## 4H-SiC (P63mc), vanadium (V, which isn't a vacancy) on Si's site next to interstitial F, 4H polytype, charge -2, spin 1, on the hexagonal site of Si, about Cs symmetry, nucleus: V with 1 F at 1.92 Å and 4 C at 2.03 to 2.09 Å, part of the defect and with the most spin
r2SCAN on HSE06 geometries results
remark: not checked against measurements
quadrupole coupling eQVzz/h of ⁵¹V: 9.46 MHz